Calculations on Si2GeO6 [C2] (-1% biaxial strain in the (001) plane) with vdW-DF2 yield a volume of 13.0 Å³/atom.